First-principles data

With r2SCAN, we obtain for the AIS(010) surface [No. 33] (d_slab = 16.3 Å) a γ_surf of 0.42 J m-2.

Calculations on the ordered GaAs0.5Sb0.5(11-20) surface [No. 156] (d_slab = 10.6 Å) with PBEsol (remark: doubtful: it includes the strain energy of another functional's geometry) yield a γ_surf of 0.48 J m-2.

Calculations on the NbCd3(111) surface [No. 221] (d_slab = 12.2 Å) with BLYP (remark: doubtful: it includes the strain energy of another functional's geometry) yield a γ_surf of 1.01 J m-2.

With PET-OMat-S (machine-learned potential), we obtain for the (001) surface of TaNb2CN2 [Immm] (18.7 Å film) a γ_surf of 1.42 J m-2.

With PBE, we obtain for the TaNbW3(110) surface [No. 107] (d_slab = 9.1 Å) a γ_surf of 2.89 J m-2.

With r²SCAN+SOC, we obtain for the (001) surface of Cu2Sb [P4/nmm] (6.1 Å film) (remark: doubtful: it includes the strain energy of another functional's geometry) a γ_surf of 0.50 J m-2.

With PET-OMat-S+D3(BJ) (machine-learned potential), we obtain for the cubic zinc(II) selenide(110) surface (d_slab = 10.0 Å) a γ_surf of 0.55 J m-2. In the lab, it shows a surface energy of 0.6 J/m² ((110) face, fracture energy, fracture experiments).

Calculations on the face-centered cubic ruthenium metal(111) surface (d_slab = 13.0 Å) with MACE-MPA-0 (machine-learned potential) yield a γ_surf of 2.31 J m-2.

With PBE, we obtain for the WTiO4(100) surface [No. 119] (d_slab = 5.9 Å) a γ_surf of 1.18 J m-2.

Calculations on the TaWO4(010) surface [No. 65] (d_slab = 7.1 Å) with PBE yield a γ_surf of 1.13 J m-2.

With vdW-DF-cx, we obtain for the VNbS4(010) surface [No. 65] (d_slab = 12.4 Å) (remark: doubtful: it includes the strain energy of another functional's geometry) a γ_surf of 0.59 J m-2.

With PBEsol, we obtain for the ordered Sc0.5In0.5N(110) surface [No. 123] (d_slab = 11.4 Å) a γ_surf of 1.04 J m-2.

With PBEsol, we obtain for the GST-225(010) surface [No. 8] (d_slab = 9.0 Å) (remark: doubtful: the cell's symmetry or starting geometry may have kept it from a lower structure) a γ_surf of 0.28 J m-2.

With PBE, we obtain for the CdI2-type iridium ditelluride(10-10) surface (d_slab = 6.8 Å) a γ_surf of 0.54 J m-2.

With PET-MAD-S 1.6 (machine-learned potential), we obtain for the hafnium disilicide(100) surface [No. 70] (d_slab = 5.1 Å) a γ_surf of 2.01 J m-2.

Calculations on the TiSiC2(11-20) surface [No. 160] (d_slab = 6.3 Å) with LDA (remark: doubtful: it includes the strain energy of another functional's geometry) yield a γ_surf of 2.39 J m-2.

With LDA, we obtain for the kagome iron germanide(10-10) surface (d_slab = 10.0 Å) (remark: doubtful: it includes the strain energy of another functional's geometry) a γ_surf of 2.18 J m-2.

With PBE, we obtain for the CsKSnCl6(110) surface [No. 216] (d_slab = 3.7 Å) a γ_surf of 0.09 J m-2.

Calculations on the titania-B(110) surface (d_slab = 10.7 Å) with revPBE yield a γ_surf of 0.49 J m-2. Measurements on TiO2 (rutile, P42/mnm) find a mean surface energy of 2.2 J/m² (calorimetry).

Calculations on the (110) surface of CoAu [P4/mmm] (9.8 Å film) with PBEsol (remark: doubtful: it includes the strain energy of another functional's geometry) yield a γ_surf of 1.71 J m-2.

With PBE, we obtain for the TaNbN(100) surface [No. 129] (d_slab = 6.3 Å) a γ_surf of 2.37 J m-2.

Calculations on the ordered Hf0.6Zr0.4C(010) surface [No. 71] (d_slab = 4.6 Å) with PBEsol yield a γ_surf of 2.01 J m-2.

Calculations on the Al2NP(11-20) surface [No. 156] (d_slab = 5.2 Å) with LDA yield a γ_surf of 0.91 J m-2.

Calculations on the (010) surface of CoFe [P21/m] (9.9 Å film) with AM05 (remark: doubtful: it includes the strain energy of another functional's geometry) yield a γ_surf of 2.88 J m-2.

With PBEsol, we obtain for the TaMo(100) surface [No. 65] (d_slab = 9.6 Å) a γ_surf of 3.58 J m-2.

Calculations on the fcc copper(311) surface (d_slab = 12.8 Å) with LDA yield a γ_surf of 2.10 J m-2. Measurements on Cu (Fm-3m) find a mean surface energy of 1.73 J/m² (at high temperature, zero creep).

With PBE, we obtain for the ordered Ge0.5Si0.5O2(110) surface [No. 20] (d_slab = 5.1 Å) a γ_surf of 0.53 J m-2.

With r2SCAN, we obtain for the GaAl2P3(100) surface [No. 44] (d_slab = 7.7 Å) (remark: doubtful: it includes the strain energy of another functional's geometry) a γ_surf of 0.99 J m-2.

Calculations on the tantalum digermanide(001) surface [No. 70] (d_slab = 11.1 Å) with PBEsol yield a γ_surf of 1.74 J m-2.

With PET-OMat-S (machine-learned potential), we obtain for the (010) surface of TaPtAl2 [Pmc21] (11.3 Å film) a γ_surf of 2.10 J m-2.

Calculations on the alpha-calcium hydride(010) surface (d_slab = 3.6 Å) with r2SCAN yield a γ_surf of 0.61 J m-2.

With LDA, we obtain for the (110) surface of CoNiSi4 [I41/amd] (5.7 Å film) (remark: doubtful: it includes the strain energy of another functional's geometry) a γ_surf of 2.00 J m-2.